Formula	Symmetry	Theory	Formation energy per atom [eV/atom]	measured
NiAs-type NiBi	P63/mmc	PBE	-0.02	formation enthalpy = -7.8 kJ/mol, or -0.0404 eV/atom
MnClF	Pmmn, No. 59	r²SCAN+rVV10	-2.23	-
Ba3Sm4O9	R3	r2SCAN	-3.35	-
KSrFe4As4	P4/mmm, No. 123	r2SCAN	-0.50	-